DFT results

crystal	symmetry	case	functional	remark	electron band mass [m_e]	observed
ZnMn₂SnO₆	R3	FM	HSE06	-	0.85	-
Ca₂Ti₂SnO₈	C2/m	[001] axis strained uniaxially by +1.5%	r2SCAN+D3(BJ)-ATM	doubtful	2.16	-
CS₁₄	R-3m	-	rev-vdW-DF2	-	0.52	-
BaGa₂B₂S₇	R32	-	TM	-	0.76	-
Hf₂FePdP₂	P-4m2	-	HSE06	-	0.34	-
CaCd₂S₃	C2/m	with the lattice vectors of CaMg₂S₃	HSE12	-	0.41	-
spinel CdAl₂O₄	-	at 4 gigapascals	OFR2	-	0.31	-
ZrTiO₄	P-42₁m	[001] axis strained uniaxially by +1%	PBEsol	doubtful	1.21	-
3R-MoSe2	R3m	-1% uniaxial strain along [0001]	LAK	-	0.58	MoSe2 (P63/mmc): electron mass 0.8 m_e (monolayer)
NaCaPbNbO₆	F-43m	-	HSE06	-	0.30	-
SrMoSe₄	I4₁/amd	-	r2SCAN	-	0.50	-
Mg₄SSe₃	Pmm2	-	GLLB-SC	-	0.26	-
HgCdSSe	P3m1	-	r2SCAN	doubtful: the gap is so narrow that the bands may be inverted	0.03	-
C₁₁H₈BrN₃O	P-1	at 4 gigapascals	r2SCAN+rVV10	doubtful	2.33	-
GaAl₂As₃	P3m1	biaxial ε_∥ = +2.4%, (0001) plane	r2SCAN+D3(BJ)	-	0.11	-
SrMoS4	I41/amd	-	TASK	-	0.73	-